Computed values

- am-In$_2$O$_3$, O atom (neighbours In at 2.11 Å (which has 5 O), In at 2.12 Å (6 O), In at 2.13 Å (6 O), In at 2.34 Å (6 O)), quenched structure 3, no defects, broadening of 1 eV, energy axis shifted so the ZnO peak matches experiment: LAK with a full core hole on r2SCAN geometries (remark: not checked against measurements; a learned potential made the glass) σ$_{peak}$ (O K-edge absorption, 1st of 4 peaks) 1.18 Mb, O K-edge XANES peak height (absolute cross section, 2nd of 4 peaks) 0.77 Mb, O K-edge XAS peak height (absolute cross section, 3rd of 4 peaks) 0.80 Mb, oxygen K-edge X-ray absorption cross section at peak 4 of 4 0.29 Mb
- reactant-side complex (HfI$_4$ + Si(OH)(OSiH$_3$)$_3$ → Hf(OH)I$_3$ + SiI(OSiH$_3$)$_3$, gas phase), singlet; second reactant: a molecular model of a lone silanol; surface modeled: silica: ωB97X-D3(BJ) separation of the silicon and iodine atoms between which the reaction forms a bond 3.73 angstrom, MBO of the Si–I bond that forms in the reaction 0.00
- 5-layer WS$_2$ slab with the stacking sequence AbA-BaB-AcA-CbC-BcB, stacking order: bottom → top, anions: uppercase: optB86b-vdW (remark: not checked against measurements) valence-band maximum (VBM) vs. vacuum above the slab -5.375 eV, CBM vs. vacuum (top surface) -4.300 eV
- RuO$_2$ (No. 136), hydrogen trapped by the ruthenium vacancy, H coordinated by 1 O: PBEsol on rescaled r2SCAN geometries (remark: not checked against measurements; run without spin, though r2SCAN would give the crystal moments) interstitial H–vacancy binding energy without zero-point correction (positive = attractive) 1.24 eV
- a-InGaZnO$_4$ obtained at a quenching rate of 3 K ps⁻¹, O atom (bonded to 1 In, 1 Ga and 1 Zn; 3.58 Å from the defect) at an O vacancy (charge 0; the missing O was bonded to 1 In, 1 Ga and 1 Zn; nearest metals In at 1.7 Å, Zn at 2.0 Å, Ga at 2.1 Å, Zn at 2.8 Å and Ga at 3.1 Å): LAK on r2SCAN geometries (remark: such values missed their lab check; a learned potential made the glass; it may ionize in a larger cell) ¹⁷O NMR quadrupolar coupling parameter C_Q 4.74 MHz
- Mg and W co-doped wurtzite GaN (25% and 8.33% of cation sites, respectively), no applied stress, one SQS realization with cell contents Ga$_{32}$Mg$_{12}$W$_4$N$_{48}$, uniformly poled (one domain): DFT (LDA) (remark: not checked against measurements; the gap is narrow, which makes responses unsure) C$_{11}$ 275 GPa, C$_{12}$ 118 GPa, C$_{13}$ 97 GPa, C$_{33}$ 274 GPa, C$_{44}$ 72 GPa
- hydroxylated (-111) face of monoclinic-phase HfO$_2$ bearing 2.3 terminal and 2.3 bridging OH groups per square nanometer, C atom (in C3H9HfO3; bonded to 3 H and O; one of 3 alike) of the adsorbed product of the step O-H* + Hf(OMe)4 → O-Hf(OMe)3* + MeOH, areal coverage of 0.76 per square nanometer: PBEsol ΔSCF on r2SCAN+rVV10 geometries (remark: its lab check passed, but had no case like this; the product may have lower forms) E$_B$(C 1s) (adsorbate-free surface E$_{vac}$ = 0, calibrated to one experimental line) 291.91 eV
- clean Ru(0001), reaction RuO4 → RuO4* (between the inhibitors) at a full inhibitor layer of CF3COOH (bound by CF3COOH → C2O2F3* + ½ H2; 6.3 per nm²), less one molecule per cell,, surface cell area 1.57 nm², p = 10 Pa: transition-state theory on r2SCAN+rVV10 (remark: not checked against measurements; from a constrained structure, not a true saddle; the inhibitors move aside, over an unknown barrier; the top may be a constrained point on the way into the layer; with estimated vibrations) log10 of the pre-exponential factor for the reaction from the adsorbed state in s⁻¹ at 250 °C 12.1, base-10 logarithm of the unimolecular rate constant from the adsorbed state in s⁻¹ at 250 °C 5.2
- the aqueous cleavage of the Si-O bond of Si(CH2Cl)(OH)2-OSiH3 (a cluster model of a low-k film or a silane's monolayer) by HF with H3O⁺, 3 further explicit waters, etchant at 1 mol/L, its parts already together, associative path: ωB97M-V/SMD//B3LYP-D4 (remark: this method missed its lab check; the vibrations don't confirm a saddle) ΔE$_{elec}$ of TS4 (Si–O cleavage) vs. separated reactants -29.7 kJ mol⁻¹
- monoclinic β-Ga$_2$O$_3$ (C2/m) with 5.56% of the O atoms replaced by Cl (3.2×10²¹ cm⁻³), periodic array of neutral dopants, site beside 3 Ga (1 of them tetrahedral), at the undoped r2SCAN lattice, no spin-orbit coupling: TASK on r2SCAN geometries (remark: not checked against measurements) Ω$_{cell}$ × rms electron–dopant matrix element M$_{kk}$′ for k and k′ 0.87 Å⁻¹ apart at 1.74 eV from the band edge 33 eV Å³
- coincidence interface of NiAl(110) with Al-terminated α-Al2O3(0001), 8:5 supercell match, relative rotation 0°, with the strain (-1.8% and -3.7%) applied to Al$_2$O$_3$: DFT (r2SCAN) (remark: an idealized interface; the partner is strained, as a thick film wouldn't be; a lower structure may exist; the conductor's atoms have changed the termination) shortest Al-Al distance across the interface 2.59 Å, shortest Al-O distance across the interface 1.72 angstrom, shortest Ni-Al distance across the interface 2.37 angstrom, shortest Ni-O distance across the interface 3.18 angstrom
- am-SiO$_2$ with a surface F concentration of 4.1 at./nm², C atom (in C2H4O; bonded to H, O and C, and to O of the surface) of reacted MeCHO (inserted into a surface Si-O bond), areal coverage of 0.69 per square nanometer: HSE06 ΔSCF on r2SCAN+rVV10 geometries (remark: not checked against measurements; one small patch, and a learned potential made the glass; the surface is metastable, as it has a lower form; other products may be lower) core-level C 1s binding-energy shift (relative to C bonded to H, O and C in gaseous MeCHO) 0.40 eV